[DFT-LDA] ScTaO4 (space group P-4m2) (remark: doubtful): m_e* = 0.62 m_e
[SevenNet-l3i5 (machine-learned potential)] rock-salt ZrN (space group Fm-3m): longitudinal wave velocity of the polycrystalline aggregate = 7.514 km s⁻¹, transverse acoustic velocity v_T in polycrystalline form = 4.123 km s⁻¹, elastic Debye temperature θ_D = 593.1 K; vs experiment: Debye temperature = 515 K (B1, calorimetric, computed per mole of metal atoms only, low-temperature specific heat)
[DFT (PBE)] cobalt nickel silicide CoNiSi4 (space group P4/mmm), -1.5% [100] uniaxial strain: calculated bandgap = 0.0 eV
[RPBE] VSiC2 (space group P3m1), lattice fixed to that of MoSiC2: D(E) averaged from about 0.4 eV below to about 0.4 eV above E_F = 0.440 states/eV per atom, spin polarization near the Fermi level = 16.65 %, maximum site-projected spin moment = 0.732 μ_B
[HSE06@PBE] WMoO6, sheet, -0.8% biaxial strain in its plane (remark: doubtful): E_vac − E_CBM = 6.5 eV
[revPBE] Cs2ZnS2 (space group Ibam): formation energy = -1.2 eV per atom
[r2SCAN meta-GGA] hafnium zirconium titanium selenide HfZrTi2Se8 (space group C222): volume = 25 Å3/atom
[DFT (PBE)] Ga2Al2Sb3As (space group R3m), +1% (11-20) biaxial strain: out-of-plane strain normal to (11-20) = -0.545 %